Q: What does r²SCAN give for BiCuPtSe3 [P212121]?
A: The energy separation between the two highest valence bands is 0.11 eV.

Task: estimate the r²SCAN+rVV10 result for fluoranil [#14].
Answer: energy separation between the two highest valence bands 0.00 eV